{"compound": "silver manganese telluride AgMn₂Te₄", "space_group": "Fd3̄m, cubic", "method": "r2SCAN+rVV10", "occupation n_5p per Te atom": 4.6, "occupied Te 5p band centre relative to E_F [eV]": -2.96}
{"compound": "cerium nickel chloride CeNiCl₆", "space_group": "P3̄1m, trigonal", "method": "r2SCAN+U+rVV10 shifted to the HSE06 gap", "n_o(589 nm)": 1.93, "real part of the refractive index for E ∥ c at 589 nm": 2.17}
{"compound": "lithium magnesium titanium oxide Li₂Mg₃TiO₆", "space_group": "C2/m, monoclinic", "method": "r2SCAN + spin-orbit coupling", "VB spin splitting [meV]": 0.00, "VB spin-splitting coefficient α [eV Å]": 0.00, "SOC-induced conduction-band spin splitting [meV]": 0.00, "spin-splitting parameter α of the conduction band [eV Å]": 0.00}
{"compound": "Mg6CrS8", "space_group": "Fm-3m", "method": "r2SCAN + spin-orbit coupling", "spin-only magnetisation [T]": 0.10}
{"compound": "SrYNpO6", "space_group": "P-31c", "method": "r2SCAN shifted to the HSE06 gap + spin-orbit coupling", "absorption threshold for vertical transitions at α = 1 μm⁻¹ [eV]": 2.93, "calculated absorption onset relative to the band gap [eV]": 0.03, "absorption threshold for vertical transitions at α = 10 μm⁻¹ [eV]": 4.32, "absorption coefficient at 589 nm from direct transitions [per μm]": 0.00, "ideal PCE at 0.5 μm absorber thickness (direct transitions only) [%]": 4.9}
{"compound": "cesium sodium selenide Cs₂NaSe₂", "space_group": "C2/m, monoclinic", "method": "DFT-HSE06", "calculated band gap [eV]": 2.13}
{"compound": "iron cobalt zinc germanide FeCoZnGe", "space_group": "I4̄m2, tetragonal", "method": "DFT-r2SCAN", "remark": "metallic, and in good metals electrons carry most of the heat", "bulk modulus divided by modulus of rigidity": 2.34, "longitudinal sound velocity [km s⁻¹]": 5.24, "transverse elastic wave velocity v_t [km s⁻¹]": 2.73, "average sound speed v_avg [km s⁻¹]": 3.06, "Θ_D [K]": 397, "amorphous limit of the lattice thermal conductivity [W m-1 K-1]": 1.1}
{"compound": "NiAu6Zn12", "space_group": "R-3m", "method": "DFT-r2SCAN", "DOS(E_F) (with SOC) [per eV per atom]": 0.27}